## lanthanum yttrium aluminum oxide LaYAl2O6 (No. 121)
PBE results
remark: doubtful: it includes the strain energy of another functional's geometry
formation energy: -3.3 eV per atom